Fe2NiRhSbAs7 [P1] was studied in r2SCAN meta-GGA, where its B0 equals 119 GPa.
tetragonal Sc3Co3Al2Te [P4/nmm, No. 129] was studied in DFT (PBEsol), where its B0 equals 102 GPa.
Within r2SCAN meta-GGA, tetragonal Ta19Nb4Pb2 [I4/m, No. 87] is found to have a B0 of 180 GPa.
Within r2SCAN+rVV10, monoclinic ReI3 (trirhenium nonaiodide) [C2/m, No. 12] is found to have a B0 of 11 GPa.
hexagonal Pr23Mg4Pt7 [P63mc, No. 186] was studied in r2SCAN meta-GGA, where its B0 equals 51 GPa.
Within r2SCAN+U, KCo2O4 [Pmmn] is found to have a B0 of 95 GPa.
monoclinic CdZnBe3S5 [P21, No. 4] was studied in r2SCAN+rVV10, where its B0 equals 86 GPa.
Within r2SCAN+D3, hexagonal K3O [P63/mcm, No. 193] is found to have a B0 of 5 GPa.
alpha-pentatantalum trisilicide [I4/mcm, No. 140] was studied in r2SCAN meta-GGA, where its B0 equals 230 GPa.
orthorhombic TiAgAu [Pnma, No. 62] was studied in r2SCAN meta-GGA, where its B0 equals 139 GPa.
Within DFT (PBEsol), orthorhombic Ti2ReBe [Pmma, No. 51] is found to have a B0 of 170 GPa.
Within r2SCAN meta-GGA, tetragonal TiNbWBi [P4/nmm, No. 129] is found to have a B0 of 71 GPa.
monoclinic OsIrSiP7 [Pc, No. 7] was studied in r2SCAN meta-GGA, where its B0 equals 169 GPa.
triclinic Cs16Li16Co7O28(SO4) [P1, No. 1] was studied in r2SCAN+U, where its B0 equals 39 GPa.
Within r2SCAN meta-GGA, cubic Tb4TaAl12 [Im-3m, No. 229] is found to have a B0 of 85 GPa.
Within r2SCAN+rVV10, monoclinic Tl4TiS4 [P21/c, No. 14] is found to have a B0 of 23 GPa.
Within r2SCAN meta-GGA, orthorhombic Nb2Mn2FeSi [Cmcm, No. 63] is found to have a B0 of 189 GPa.
monoclinic In2(CN2)3 [C2, No. 5] was studied in r2SCAN meta-GGA, where its B0 equals 70 GPa.
hexagonal NbMoSi [P-62m, No. 189] was studied in r2SCAN meta-GGA, where its B0 equals 230 GPa.
orthorhombic PrCoGe2 [Cmcm, No. 63] was studied in r2SCAN meta-GGA, where its B0 equals 96 GPa.
triclinic Mg4HfSn4GeF30 [P1, No. 1] was studied in r2SCAN meta-GGA, where its B0 equals 24 GPa.
Within r2SCAN meta-GGA, hexagonal LaPd2 [P-62m, No. 189] is found to have a B0 of 96 GPa.
Within r2SCAN+rVV10, Y2S3 [Pnma] is found to have a B0 of 87 GPa.
orthorhombic Pt5Zn2Ge [Pbam, No. 55] was studied in r2SCAN meta-GGA, where its B0 equals 211 GPa.
Within r2SCAN+rVV10, hexagonal CsY3Zr5N9 [P63mc, No. 186] is found to have a B0 of 179 GPa.
rhombohedral V7(BO3)8 [R-3, No. 148] was studied in r2SCAN+U, where its B0 equals 155 GPa.
Na7EuBe8SiO4(AsO4)7 [I-4] was studied in r2SCAN meta-GGA, where its B0 equals 67 GPa.
trigonal Li9Ba2Cu19 [P-3m1, No. 164] was studied in r2SCAN+rVV10, where its B0 equals 35 GPa.
Within r2SCAN meta-GGA, orthorhombic yttrium molybdate [Pbcn, No. 60] is found to have a B0 of 31 GPa.
Within r2SCAN meta-GGA, Pr3VO7 [P63] is found to have a B0 of 117 GPa.
Within r2SCAN meta-GGA, orthorhombic BaSrGeO4 [P212121, No. 19] is found to have a B0 of 79 GPa.
HgIn2Se4 [I-4] was studied in r2SCAN+rVV10, where its B0 equals 34 GPa.